{"formula": "baddeleyite-type HfO2", "case": "pair made of fluorine on the oxygen site and niobium on the hafnium site, lowest-energy configuration for each charge state", "xc": "r2SCAN", "remark": "the supercell may bias an open shell's anisotropy; not checked against measurements", "algebraically smallest eigenvalue of P_ij, the elastic dipole tensor, in the 0 charge state (positive if the crystal expands) [eV]": -0.4, "intermediate principal elastic dipole component, charge 0 (sign convention: positive = expansive) [eV]": 2.1, "P_1 in the 0 charge state (elastic dipole principal values ordered P_1 ≥ P_2 ≥ P_3, positive for dilatation of the crystal) [eV]": 5.1}
{"formula": "amorphous In-Ga-Zn oxide (In:Ga:Zn = 1:3:2)", "case": "O atom (bonded to 2 Ga and 2 Zn; 2.67 Å from the defect) at interstitial H (charge -1; as H on metal; nearest metals In at 1.9 Å, Ga at 1.9 Å, Zn at 2.0 Å, Ga at 3.1 Å and Ga at 3.3 Å)", "xc": "r2SCAN", "remark": "not checked against measurements; a learned potential made the glass; usually not the lowest form at this charge; without the cell's charged background, about 0.2 eV higher per unit of positive charge; with the core hole its sign may differ", "initial-state O 1s core-level binding energy shift relative to the O average in the defect-free film [eV]": 0.29, "initial-state chemical shift of the O 1s XPS binding energy from the same atom's defect-free value [eV]": -0.28}
{"formula": "reaction Al(acac)I* → AlI* + acac* on Al-terminated NiAl(100)", "case": "acac: acetylacetonate", "xc": "rev-vdW-DF2", "remark": "this method missed its lab check", "reaction barrier measured from the adsorbed reactant [eV]": 0.89}
{"formula": "rutile TiO2", "case": "pair made of fluorine on the oxygen site and magnesium on the titanium site, q = -1", "xc": "r2SCAN", "remark": "such values missed their lab check, which had only other elements", "ΔE_B(Ti 2p) w.r.t. perfect bulk (initial-state approx., 1 atom, 2.4 Å from defect center) [eV]": -0.11, "ΔE_B(Ti 2p) w.r.t. perfect bulk (initial-state approx., 1 atom, 2.9 Å from defect center) [eV]": -0.11, "ΔE_B(Ti 2p) w.r.t. perfect bulk (initial-state approx., 1 atom, 3.7 Å from defect center) [eV]": -0.20}
{"formula": "SiCl3CH2CHCH2 adsorbed on the (010) surface of NiSi with mixed Ni/Si termination (lattice parameters b < a < c)", "xc": "detailed balance with unit sticking on optB88-vdW//rev-vdW-DF2", "remark": "the same calculation in rev-vdW-DF2 missed its lab check on binding energies", "log₁₀ of the desorption rate coefficient in s⁻¹ at 200 °C": -2.4, "log₁₀ of the desorption rate coefficient in s⁻¹ at 300 °C": 1.4, "log₁₀ of the desorption rate coefficient in s⁻¹ at 400 °C": 4.0}
{"formula": "RuSi", "sg": "#221", "case": "stretched along [211], otherwise unconstrained", "xc": "r2SCAN", "transverse strain perpendicular to the loading direction and to [01-1] at 1% tensile strain [%]": -0.4, "transverse strain perpendicular to the loading direction and to [01-1] at 2.5% tensile strain [%]": -1.0, "transverse strain perpendicular to the loading direction and to [01-1] at 5% tensile strain [%]": -1.7}
{"formula": "the reaction RhH(PF3)4* → Rh(PF3)4* + H* on Rh(111) precovered with 5.7 CO per nm²", "case": "1.57 nm² cell", "xc": "r2SCAN+rVV10//rev-vdW-DF2", "remark": "the same calculation in rev-vdW-DF2 missed its lab check on clean surfaces' barriers; the slab's lower magnetic state isn't used", "reaction barrier measured from the adsorbed reactant [eV]": 0.19}
{"formula": "ZrSSe (S/Zr/Se, bottom to top) atop monolayer HfSe2, AbC BaC stacking", "case": "stacking sequence read from the bottom up, capital letters denote anions, lattice-matched by strain", "xc": "LDA", "remark": "not checked against measurements", "vacuum-aligned VBM (upper-side vacuum) [eV]": -5.689, "conduction-band minimum (CBM) measured from the upper-surface vacuum level [eV]": -5.465}
{"formula": "clean (111) surface of copper", "case": "O atom (bonded to C and Si, and to Cu of the surface; one of 2 alike) of intact adsorbed Si(nPr)(OMe)3, surface concentration Γ = 0.67 nm⁻²", "xc": "r2SCAN ΔSCF on r2SCAN+rVV10 geometries", "remark": "not checked against measurements", "core-level O 1s binding-energy shift (relative to O bonded to C and Si in gaseous Si(nPr)(OMe)3, after adding the adsorbate-free surface's work function) [eV]": -0.16}
{"formula": "an O vacancy near the interface of orthorhombic HfO2(100) on amorphous SiO2", "case": "1.8 Å into the orthorhombic HfO2 from interface 1, total charge +1, reaction: H in the O vacancy → the vacancy + H on a nearby anion", "xc": "HISS", "remark": "one path at one site in one model; not checked against measurements", "forward activation energy [eV]": 3.31, "barrier height for the reverse reaction [eV]": 0.37, "reaction energy [eV]": 2.94}
{"formula": "Ti3AlC(001)/m-HfO2(001)/Ti3AlC(001) stack", "case": "O atom (bonded to 1 Al at 2.01 Å, 1 Ti at 2.03 Å and 2 Hf at 2.09 to 2.12 Å; 2.4 Å from the defect's centre; 1.5 Å into the monoclinic HfO2(001) from the electrode's outer plane) at interstitial H (1.8 Å into the monoclinic HfO2(001) from the electrode's outer plane) in a stack", "xc": "r2SCAN ΔSCF", "remark": "atoms' shifts narrowly missed their lab check; one small model of the interface; the stack's own moments are left out; the oxide's binding energies are probably too high", "O 1s BE (vs. E_F, calibrated to one measured line) [eV]": 531.31}
{"formula": "amorphous In-Ga oxide (In:Ga = 1:5)", "case": "In atom (bonded to 6 O; 3.07 Å from the defect) at interstitial H (charge +1; as a hydroxyl; nearest metals Ga at 2.4 Å, In at 2.6 Å, Ga at 2.7 Å, Ga at 2.9 Å and Ga at 3.0 Å)", "xc": "HSE06 on r2SCAN geometries", "remark": "such values missed their lab check, which had only other elements; a learned potential made the glass", "C_Q(¹¹⁵In) [MHz]": -188}
{"formula": "a-In-Al-Zn-O (In:Al:Zn = 3:1:2) containing an H_i defect", "case": "averaged across samples, E_F at the CBM, relative to half the H2 energy", "xc": "HSE06", "remark": "a learned potential made the glass; not checked against measurements", "formation energy at the most stable site in charge state +1 [eV]": -1.12, "defect formation energy at the lowest-energy site (q = -1, only the hydride counted for q = -1) [eV]": 0.75}
{"formula": "Ca2Pt2Cd", "sg": "#71", "xc": "PBEsol", "remark": "not checked against measurements", "electron-phonon coupling constant λ": 0.238, "transport e-ph coupling strength in the a direction, λ_tr,a": 0.246, "electron–phonon transport coupling parameter λ_tr for current along b": 0.245, "λ_tr,c": 0.212, "ω_ln (log-averaged phonon frequency) [meV]": 10.8}
{"formula": "clean α-Al2O3(0001) slab", "case": "C atom (bonded to H and C, and to Al of the surface) of intact adsorbed C2H2, surface concentration Γ = 0.73 nm⁻²", "xc": "r2SCAN ΔSCF on r2SCAN+rVV10 geometries", "C 1s core ionization energy (relative to the vacuum level of the surface with no adsorbate, calibrated using one experimental peak) [eV]": 287.94}
{"formula": "Si(100)-(2×1), with one H on each dimer atom", "case": "surface Si atom (bonded to 4 Si, and to Cu of the adsorbate; 1.1 Å below the adsorbate-free surface's top heavy atom) beside the adsorbed product of the step Si-H* + Cu(dmap)2 → Si-Cu(dmap)* + Hdmap (dmap = 1-dimethylamino-2-propoxo), coverage 0.85 per nm²", "xc": "PBEsol ΔSCF on r2SCAN+rVV10 geometries", "remark": "its lab check passed, but had no case like this; the product may have lower forms", "Si 2p3/2 core ionization energy (relative to the vacuum level of the surface with no adsorbate, calibrated using one experimental peak) [eV]": 104.18, "Si 2p3/2 binding energy shift relative to the substrate peak [eV]": 0.18}
{"formula": "gaseous Ir(CH3N(CH3)NH)Cl2", "xc": "ωB97M-V//ωB97X-D3(BJ)", "remark": "strong spin-orbit coupling is left out", "triplet energy relative to the singlet state [kJ mol⁻¹]": 17.9}
{"formula": "diamond (111) face with all other surface sites capped by H atoms", "case": "reaction SiH2(g) → SiH2* (addition to dangling bonds; the Si atom bridges the two sites) at two neighbouring top atoms (bare C and bare C), 0.88 nm² slab cell", "xc": "RPBE//r2SCAN+rVV10", "remark": "r2SCAN+rVV10 missed its lab check on barriers; a lower path may exist; a spin crossing wasn't calculated; a structure isn't fully relaxed; its electronic state is in doubt", "apparent barrier referenced to separated reactants [eV]": -2.01}
{"formula": "amorphous In-Ga oxide (In:Ga = 1:2)", "case": "Ga atom (bonded to 6 O; to 5 O without the defect; 3.01 Å from the defect) at an O vacancy holding one H (charge +1; as H on metal; the missing O was bonded to 1 In and 2 Ga; nearest metals Ga at 1.8 Å, Ga at 1.9 Å, In at 2.1 Å, Ga at 3.0 Å and Ga at 3.3 Å)", "xc": "LAK on r2SCAN geometries", "remark": "such values missed their lab check; a learned potential made the glass", "C_Q(⁷¹Ga) [MHz]": 19.7}
{"formula": "reaction Ti(CH3)Cl3* → TiCl3* + CH3* on Si-terminated C54-TiSi2(111) precovered with 8.8 CH3 per nm²", "case": "simulation cell of 1.36 nm² in the surface plane", "xc": "optB88-vdW//rev-vdW-DF2", "remark": "the same calculation in rev-vdW-DF2 missed its lab check on clean surfaces' barriers; the surface itself rearranges; the layer rearranges into a higher form than its reference, and a lower one may exist; may include a further rebuilding of the surface; only an estimate, as no saddle converged", "E_TS − E(gas-phase reactant) [eV]": 1.88}
{"formula": "4H-SiC(0001), with one OH on each top Si atom", "case": "band of the Si-O stretch of OH bonded to Si (the higher in wavenumber of 2 such; one mode per cell) at the reacting site before the step O-H* + MoO2Cl2 → O-MoO2Cl* + HCl, 1.0 nm² cell", "xc": "PBEsol", "remark": "an idealized termination", "wave number (harmonic) [cm-1]": 899}
{"formula": "Bi diffusion along the coincidence interface of Cu(111) with N-terminated TiN(111)", "case": "matched at 4:3 surface cells, rotated by 30°, TiN strained by -2.4% and -2.4%", "xc": "r2SCAN", "remark": "this method missed its lab check; an idealized interface", "solute segregation energy from the preferred site in bulk copper (negative for binding) [eV]": -0.21}
{"formula": "reaction Ru(cymene)(tmm)* → Ru(cymene)* + tmm* on Ru(0001) precovered with 7.5 O per nm²", "case": "1.59 nm² cell, cymene: p-cymene, tmm: trimethylenemethane", "xc": "harmonic transition-state theory on optB88-vdW//rev-vdW-DF2", "remark": "the same calculation in rev-vdW-DF2 missed its lab check on clean surfaces' barriers; any barrier to entering the layer is left out; only an estimate, as no saddle converged; may be too fast, as any rise to the separated fragments isn't counted", "log₁₀ of the reaction probability per gas-surface collision at 300 °C, without blocking by the layer": 0.0}
{"formula": "alpha-GaN", "case": "pair made of manganese on the gallium site and a missing nitrogen atom, net spin moment: 4 μB for charge +3, 3 μB for charge +2", "xc": "DD-r2SCAN", "(+3/+2) CTL above the VBM [eV]": 0.60, "(+3/+2) CTL below the CBM [eV]": 3.09}